{"compound": "HfPtVS6", "space_group": "P-31c", "method": "HSE06+D3(BJ)", "calculated band gap [eV]": 0.0}
{"compound": "MoCo2Pt", "space_group": "I4/mmm", "method": "GGA-PBEsol", "density of states within about 0.4 eV of the Fermi level [states/eV per atom]": 1.193, "largest spin moment on one atom [μB]": 0.907}